Compound & Symmetry & Functional & Remark & Formation enthalpy [eV per atom] \\
\hline
KNaYScS$_4$ & #10 & r²SCAN & - & -2.08 \\
Be$_3$HgZn$_2$Te$_6$ & #156 & rSCAN & doubtful: it includes the strain energy of another functional's geometry & -0.39 \\